According to optB86b-vdW on r2SCAN geometries, Mn_Ti in TiB2 (titanium boride) in P6/mmm, No. 191 has a magnetic moment of Mn of 2.38 μB.
At the DFT (r2SCAN) level, migration of the manganese interstitial in NbB2 (niobium boride) in P6/mmm, No. 191 shows a magnetic moment of Mn (in the lowest state) of 0 μB, a relaxation volume (in the lowest state) of 17.7 Å³ and a shortest Mn-B distance (in the lowest state) of 1.92 Å.
According to optB86b-vdW on r2SCAN geometries, Mn on C's site in Ti3SiC2 in P63/mmc has a magnetic moment of Mn of 0 μB.
According to DFT (r2SCAN), the Mn_Al–O_Ni pair with O off-center in Ni-Al compound NiAl in Pm-3m, No. 221 (CsCl prototype, 108-site cell, d_pair = 4.52 Å, d_sites = 4.75 Å, no host atom neighboring both defects, O adjacent to 4 Al + 1 Ni) has a magnetic moment of Mn of 3.77 μB and a magnetic moment of O of 0.00 μB.
At the DFT (r2SCAN) level, the Mn_Co–F_Co pair (with F off-center) in Co in Fm-3m, No. 225 (2.05 Å pair in a 108-site cell, parent sites 2.48 Å apart, 2 host atoms common to both first shells, F–Co coordination number 2) shows a magnetic moment of Mn of 3.58 μB and a magnetic moment of F of 0.07 μB.
According to DFT (r2SCAN), Mn_Zr at the (0001) I2 stacking fault in Zr in P63/mmc, No. 194 has a magnetic moment of Mn (on the site nearest the fault plane) of 4.02 μB and a magnetic moment of Mn (far from the fault) of 4.04 μB.
At the optB86b-vdW on r2SCAN geometries level, Mn_V in V2AlC (vanadium aluminum carbide) in P63/mmc, No. 194 shows a magnetic moment of Mn of 1.46 μB.